Calculated properties

the (110) rock-salt PuTe surface (8.7 Å film) was studied in r²SCAN, where its net magnetic moment equals 2.97 μB/atom.
Within SevenNet-0 (machine-learned potential), AgAu2Mg2 [#127] is found to have a volume of 19.2 Å³/atom.
Within HSE06, neutral Ta on the Ru site (Ta_Ru) in Ru3TaB [#221] (35-atom cell) is found to have a density of states within about 0.4 eV of the Fermi level of 0.287 states/eV per atom.
A neutral vacant Cu site (Vac_Cu) in haydeeite (MgH6Cu3O6Cl2) (36-atom cell, from the pure elements) was studied in HSE06 (remark: doubtful: it includes the strain energy of another functional's geometry), where its formation energy equals 4.86 eV.